DFT results

## monoclinic ordered W0.6Mo0.4 (space group C2/m)
DFT-PBEsol results
formation energy from the elements: 0.00 eV atom⁻¹